lanthanum platinum silicide (LaPt2Si) (space group Cmcm) by PBE → theoretical density 11.42 g/cm^3, formation energy ΔEcp relative to the most competing phases -32 meV/atom, cohesive energy 6.11 eV atom⁻¹, density of states at the Fermi level 0.61 per eV per atom